Computed values

r²SCAN gives a neutral Si-on-Mg antisite in Mg2Pt4AlSi3 (P-4m2) (40-atom cell) an average nearest-neighbor outward relaxation at the defect site of -0.005 Å and a greatest distance moved by any host atom of 0.133 Å.
HISS predicts that a neutral S vacancy (site 1 of 2) in a sheet of Mo3S2Se4 (27-atom cell) (remark: doubtful) has an electron affinity χ of 4.13 eV.
LDA gives a nanosheet of Zn2CdSe3 an ionization potential of 6.04 eV.
HSE predicts that AgSc5Se4S4 (No. 44) has a calculated electronic band gap of 2.24 eV.
optB88-vdW gives the (010) surface of Ru6ZrHf5 (No. 65) (t_film = 6.8 Å) a calculated electronic band gap of 0.00 eV.
GGA-PBEsol predicts that niobium replacing indium in rock-salt indium arsenide (No. 225) (1 of 16 replaced) has a DOS within ~0.4 eV of EF of 0.442 states/eV per atom.
HSE gives boron replacing gallium (site 2 of 2) in hexagonal gallium(III) sulfide (1 of 12 replaced) a unit-cell parameter a of 6.434 Å, a lattice parameter c of 17.97 Å, a mean distance between the dopant and its 4 nearest neighbours of 1.957 Å and a ΔV_atom/V_atom of -3.719 %.
r²SCAN predicts that Ge2SeTe (Cm) has a unit-cell parameter a of 7.653 Å, a cell length b of 4.067 Å, a lattice parameter c of 13.68 Å and a β (conventional cell) of 103.9 degrees.
HSE gives SrZn4Si3 (P4/mmm) a DOS within ~0.4 eV of EF of 0.171 states/eV per atom.
PET-MAD-S 1.6 (machine-learned potential) predicts that the (001) surface of rock-salt gallium telluride (No. 225) (t_film = 17.4 Å) has a surface formation energy of 0.24 J/m2.
HSE predicts that V8O (No. 136) has an average volume per atom of 12.2 A^3/atom.
HISS+SOC predicts that the (11-20) surface of MgAuP (P3m1) (8.2 Å film) (remark: doubtful: this k-mesh is coarse for a metal) has an ionization potential of 4.67 eV.